Computed values

hydroxylated α-Al2O3(0001), with 15.3 bridging OH per nm², surface O atom (bonded to 2 Al, and to Co of the adsorbate; accepting an H bond from O; 0.1 Å below the adsorbate-free surface's top heavy atom) beside the adsorbed product of the step O-H* + CoCp(CO)2 → O-Co(CO)2* + CpH, coverage 0.73 per nm² / r2SCAN+rVV10 (remark: the product may have lower forms) / shortest O–Al bond: 1.80 Å / longest O–Al bond length: 1.86 Å / O–Co bond length to the adsorbate: 1.84 Å / accepted H-bond length (H···acceptor, O donor): 2.15 Å